Formula	Case	Method	Remark	log10 of the reactive sticking probability at 300 °C, assuming no blocking by the layer
loss of one H atom from adsorbed CH3CH2OH to the Mo(110) surface, leaving CH3CHOH* and H*, at a PF3 precoverage of 3.6 per nm²	in-plane cell area 1.12 nm²	harmonic transition-state theory on RPBE//rev-vdW-DF2	any barrier to entering the layer is left out	-8.7